Computed values

Within r²SCAN, NiSi2(110) contact to Si(110) with gallium substituted for silicon at the interface (0.8×10¹⁴ per cm²) (remark: an idealized interface; this method failed its lab check) is found to have a change in electron barrier height upon doping of 0.01 eV.
Sn in place of Si at the interface of NiSi(212) on Si(001) (0.56×10¹⁴ per cm²) was studied in r²SCAN (remark: an idealized interface; this method failed its lab check), where its change in electron barrier height upon doping equals -0.02 eV.
Within HSE06, H as an interstitial at the interface of WSi2(110) on Si(111) (1.95×10¹⁴ per cm²) (remark: another sort of site lies lower; a nearly equal site gives another shift; a lone dopant may differ; an idealized interface; the same calculation in r2SCAN failed its lab check) is found to have a change in electron barrier height upon doping of -0.22 eV.
Ge substituting for Ga at the Al(001)/GaAs(001) interface, As-terminated (1.56×10¹⁴ per cm²) was studied in HSE06 (remark: an idealized interface; the same calculation in r2SCAN failed its lab check on Si and Ge), where its change in electron barrier height upon doping equals -0.52 eV.
Within r²SCAN, substitutional Sb on the Si site at the WSi2(110)/Si(001) interface (0.56×10¹⁴ per cm²) (remark: a nearly equal site gives another shift; an idealized interface; this method failed its lab check) is found to have a change in electron barrier height upon doping of -0.06 eV.
In in place of Si at the interface of CoSi(001) on Si(001) (1.35×10¹⁴ per cm²) was studied in r²SCAN (remark: an idealized interface; this method failed its lab check), where its change in electron barrier height upon doping equals 0.19 eV.
Within HSE06, substitutional Bi on the Si site at the WSi2(110)/Si(001) interface (1.12×10¹⁴ per cm²) (remark: an idealized interface; the same calculation in r2SCAN failed its lab check) is found to have a change in electron barrier height upon doping of -0.19 eV.
P in place of Ge or Si at the interface of PtSi(110) on Si0.5Ge0.5(111) (1.25×10¹⁴ per cm²) was studied in HSE06 (remark: the Fermi level reaches a band edge; a lone dopant may differ; an idealized interface; the same calculation in r2SCAN failed its lab check), where its change in electron barrier height upon doping equals -0.07 eV.
Mo substituting for Ti at the C49-TiSi2(010)/Si(001) interface (1.69×10¹⁴ per cm²) was studied in HSE06 (remark: an idealized interface; the same calculation in r2SCAN failed its lab check), where its change in electron barrier height upon doping equals -0.03 eV.
Within HSE06, substitutional C on the Ge site at the PdGe(001)/Ge(111) interface (1.2×10¹⁴ per cm²) (remark: another sort of site lies lower; a coarse k-mesh; an idealized interface; the same calculation in r2SCAN failed its lab check) is found to have a change in electron barrier height upon doping of 0.13 eV.
Within r²SCAN, F_i at the Ti3SiC2(0001)/4H-SiC(0001) interface (3.05×10¹⁴ per cm²) (remark: a lone dopant may differ; an idealized interface; this method failed its lab check on Si and Ge) is found to have a change in electron barrier height upon doping of -0.42 eV.
Pt/GaN junction, Pt(311) on GaN(10-10), with Be_Ga at the interface (2.02×10¹⁴ per cm²) was studied in HSE06 (remark: an idealized interface; the same calculation in r2SCAN failed its lab check on Si and Ge), where its change in electron barrier height upon doping equals 0.03 eV.